Calculated properties

r2SCAN run on rhombohedral YAlO3 (space group R32), uniaxial [1-100] strain of +2.4% finished: lowest optical phonon at the zone centre (negative if imaginary) = 119.0 cm⁻¹
r2SCAN+rVV10 run on L12 Fe3Pd finished: net moment = 2.25 μB/atom
LAK run on rock-salt HfN (space group Fm-3m) finished: bulk modulus = 279 GPa; vs measured: bulk modulus 306 GPa (rock salt, from single-crystal elastic constants)
optB88-vdW run on CuGaO2 (space group P4mm) (remark: doubtful: it includes the strain energy of another functional's geometry) finished: energy of formation = -0.88 eV/atom
PBE run on monoclinic ordered Ge0.5Si0.5O2 (space group Cc), (001)-plane biaxial strain: -2.4% finished: volume = 15.5 Å³/atom
r2SCAN run on monoclinic Hf2Si2SO7 (space group Cm) finished: lattice constant a = 9.237 Å, lattice constant b = 6.538 Å, lattice constant c = 6.075 Å, density = 6.396 g/cm³, mean distance to the nearest neighbour = 1.740 Å, β of the conventional cell = 127.9 °
EAM (force field) run on tetragonal Fe4Co3Ni (space group P4/mmm), uniaxial [110] strain of +0.5% finished: volume = 11.4 Å³/atom
SevenNet-0 (machine-learned potential) run on monoclinic In2GaAl3N6 (space group Cm) finished: bulk modulus = 170 GPa